Computed values

* Rb2GaPuCl6 (space group P21/c): r²SCAN+U quadrupole coupling size (Ga) 2.58 MHz, highest NQR line (Ga) 1.38 MHz
* CsScVI6 (space group P312, #149): r²SCAN+U+rVV10 quadrupole coupling size (Sc) 0.061 MHz, highest NQR line (Sc) 0.013 MHz, field gradient Vzz (V) -0.061 ×10²¹ V/m², field gradient's asymmetry (V) 0.00, quadrupole coupling size (V) 0.077 MHz, highest NQR line (V) 0.017 MHz
* ThVO4F (space group C2/m, #12): r2SCAN quadrupole coupling size (V) 6.40 MHz, highest NQR line (V) 1.35 MHz, field gradient Vzz (F) 3.08 ×10²¹ V/m², field gradient's asymmetry (F) 0.57
* CsSb2F7 (space group C2/c, #15): r2SCAN quadrupole coupling size (Sb) 468 MHz, highest NQR line (Sb) 140 MHz
* Mg2Co3Zn (space group R-3m, #166): r2SCAN quadrupole coupling size (Co) 32.9 MHz, highest NQR line (Co) 6.99 MHz, field gradient Vzz (Zn) -10.5 ×10²¹ V/m², field gradient's asymmetry (Zn) 0.00, quadrupole coupling size (Zn) 30.9 MHz, highest NQR line (Zn) 9.27 MHz
* CaCu2Sb2 (space group I4/mmm, #139): r2SCAN quadrupole coupling size (Cu) 1.30 MHz, highest NQR line (Cu) 0.652 MHz, field gradient Vzz (Sb) 23.3 ×10²¹ V/m², field gradient's asymmetry (Sb) 0.00, quadrupole coupling size (Sb) 306 MHz, highest NQR line (Sb) 91.7 MHz
* Na2Tm2B2TeO10 (space group P21/c, #14): r2SCAN quadrupole coupling size (B) 2.64 MHz, highest NQR line (B) 1.36 MHz, field gradient Vzz (Te) 15.5 ×10²¹ V/m², field gradient's asymmetry (Te) 0.30
* Ba2Ni2In3 (space group C2/m): r2SCAN quadrupole coupling size (Ni) 8.73 MHz, highest NQR line (Ni) 4.57 MHz
* barium zinc orthosilicate (space group Cm, #8): r2SCAN quadrupole coupling size (Zn) 4.62 MHz, highest NQR line (Zn) 1.23 MHz, field gradient Vzz (Si) -0.178 ×10²¹ V/m², field gradient's asymmetry (Si) 0.25
* AgOCN (space group P21/m): r²SCAN+rVV10 quadrupole coupling size (O) 5.39 MHz, highest NQR line (O) 1.60 MHz, field gradient Vzz (N) -1.95 ×10²¹ V/m², field gradient's asymmetry (N) 1, quadrupole coupling size (N) 0.963 MHz, highest NQR line (N) 0.963 MHz
* cyanochroite (K2Cu(SO4)2·6H2O): r²SCAN+U quadrupole coupling size (Cu) 110 MHz, highest NQR line (Cu) 62.4 MHz, field gradient Vzz (S) -0.87 ×10²¹ V/m², field gradient's asymmetry (S) 0.38, quadrupole coupling size (S) 1.47 MHz, highest NQR line (S) 0.751 MHz
* Sr2MnInS5 (space group Cmc21, #36): r2SCAN quadrupole coupling size (In) 218 MHz, highest NQR line (In) 34.3 MHz
* GdRuO4 (space group C2/c, #15): r2SCAN quadrupole coupling size (Ru) 42.7 MHz, highest NQR line (Ru) 11.8 MHz
* HfZrCSb (space group P63mc): r2SCAN quadrupole coupling size (Zr) 10.6 MHz, highest NQR line (Zr) 3.18 MHz, field gradient Vzz (C) 0.08 ×10²¹ V/m², field gradient's asymmetry (C) 0.00, field gradient Vzz (Sb) -18.7 ×10²¹ V/m², field gradient's asymmetry (Sb) 0.00
* Ca4InBi (space group P4/mmm): r2SCAN quadrupole coupling size (In) 66.2 MHz, highest NQR line (In) 11.0 MHz, field gradient Vzz (Bi) -3.71 ×10²¹ V/m², field gradient's asymmetry (Bi) 0.00, quadrupole coupling size (Bi) 37.9 MHz, highest NQR line (Bi) 6.32 MHz
* CuBr2·4H2O (space group P21/c): r²SCAN+U+rVV10 quadrupole coupling size (Br) 172 MHz, highest NQR line (Br) 90.5 MHz
* RbNbCl6 (space group C2/c): r²SCAN+rVV10 quadrupole coupling size (Nb) 2.04 MHz, highest NQR line (Nb) 0.339 MHz
* ScCr2B6 (space group P6/mmm): r2SCAN quadrupole coupling size (Cr) 7.21 MHz, highest NQR line (Cr) 3.60 MHz, field gradient Vzz (B) -0.69 ×10²¹ V/m², field gradient's asymmetry (B) 0.83, quadrupole coupling size (B) 0.682 MHz, highest NQR line (B) 0.378 MHz
* BaSrCa2Te4 (space group P2/m, #10): r²SCAN+rVV10 quadrupole coupling size (Sr) 5.08 MHz, highest NQR line (Sr) 0.839 MHz
* KGaCr2O8 (space group C2/m, #12): r2SCAN quadrupole coupling size (Ga) 3.72 MHz, highest NQR line (Ga) 1.89 MHz, field gradient Vzz (Cr) 1.04 ×10²¹ V/m², field gradient's asymmetry (Cr) 0.29, quadrupole coupling size (Cr) 3.78 MHz, highest NQR line (Cr) 1.91 MHz
* CrGeSe3 (space group R-3, #148): r²SCAN+rVV10 quadrupole coupling size (Ge) 36.5 MHz, highest NQR line (Ge) 6.09 MHz, field gradient Vzz (Se) 26.6 ×10²¹ V/m², field gradient's asymmetry (Se) 0.23
* strontium disulfide (space group Immm, #71): r²SCAN+rVV10 quadrupole coupling size (S) 46.9 MHz, highest NQR line (S) 23.4 MHz
* MnCr3Te8 (space group R-3m, #166): r²SCAN+rVV10 quadrupole coupling size (Cr) 2.08 MHz, highest NQR line (Cr) 1.04 MHz
* HfMnGa5 (space group P4/mmm, #123): r2SCAN quadrupole coupling size (Mn) 16.5 MHz, highest NQR line (Mn) 4.96 MHz